DFT results

Crystal & Symmetry & Case & Method & Frequency below which phonons contribute 50% of κL in 100 nm grains [cm-1] & Frequency below which phonons contribute 90% of κL in 100 nm grains [cm-1] \\
\hline
Cs2La2CeS6 & C2/m & at 300 K & r²SCAN+rVV10 & 65 & 118 \\
AgCuZnSiTe4 & I-4, No. 82 & for T = 300 K & r²SCAN+rVV10 & 39 & 94 \\
Cu2NiGeO4 & P2/m, No. 10 & for T = 600 K & r²SCAN+U & 137 & 305 \\
MgZn3S4 & Pm & at 300 K & r²SCAN & 67 & 131 \\
Ba2CrWO6 & I4/mmm, No. 139 & for T = 300 K & r²SCAN+U & 97 & 335 \\
Sn2S3 & P2_1/m, No. 11 & for T = 600 K & r²SCAN+rVV10 & 41 & 134 \\
BaGeOF4 & Pbcm & at 300 K & r²SCAN & 62 & 366 \\
CaAlO(BO3) & Ccc2, No. 37 & for T = 600 K & r²SCAN & 75 & 569 \\
Ba2MnS3 & Pnma, No. 62 & for T = 300 K & r²SCAN+rVV10 & 50 & 119 \\
Mg2FeO4 & Cmmm & at 300 K & r²SCAN+U & 195 & 409 \\
Mg2GeSe4 & Pnma & at 600 K & r²SCAN & 48 & 100 \\
α-Mn3O4 & - & for T = 600 K & r²SCAN+U & 92 & 367 \\
RbTbSe2 & R-3m, No. 166 & for T = 600 K & r²SCAN+rVV10 & 56 & 111 \\
δ-GeS2 & I41/acd & at 600 K & r²SCAN+rVV10 & 36 & 110 \\
BaP & Pbca, No. 61 & for T = 600 K & r²SCAN+rVV10 & 42 & 82 \\
Dy2O2S & P-3m1, No. 164 & for T = 300 K & r²SCAN & 92 & 184 \\
SrSb2O4 & C2/m, No. 12 & for T = 600 K & r²SCAN+rVV10 & 57 & 436 \\
CmTeCl & P4/nmm, No. 129 & for T = 300 K & r²SCAN+rVV10 & 71 & 206 \\
beta-Hf2O(PO4)2 & - & for T = 300 K & r²SCAN & 77 & 236 \\
AlCl3 & C2/m, No. 12 & for T = 600 K & r²SCAN+rVV10 & 72 & 195 \\
ν-NdBO3 & - & for T = 600 K & r²SCAN & 65 & 252 \\
NiAl2GeO6 & R3, No. 146 & for T = 300 K & r²SCAN+U & 133 & 297 \\
Mg3Si4O10(OH)2 & P-1 & at 300 K & r²SCAN+rVV10 & 145 & 290 \\
DyZnPO & R-3m & at 600 K & r²SCAN & 72 & 140 \\